Computed values

Zr3MnO (Pm-3m) | r2SCAN | density 6.500 g/cm³ | mean distance to the nearest neighbour 2.409 Å | lattice constant a 4.449 Å | mean distance from the Mn site to its 12 nearest neighbours 3.146 Å
triclinic diphosphorus trisulfide (P2S3) (P-1, No. 2) | PET-OMat-S+D3(BJ) (machine-learned potential) | highest zone-centre vibration of the computed cell 487.4 cm⁻¹
tetragonal ZrVGe (P4/nmm, No. 129) | HSE12s | density of states within about 0.4 eV of the Fermi level 0.375 states/eV per atom
hexagonal MoTaC2 (P63/mmc, No. 194) | PET-OMat-S (machine-learned potential) | formation energy -0.23 eV per atom